DFT results

LiNbO2 [P63/mmc] / sX-LDA / theoretical band gap: 2.14 eV
Hg2SiS4 [I-42m] / r2SCAN / theoretical band gap: 1.47 eV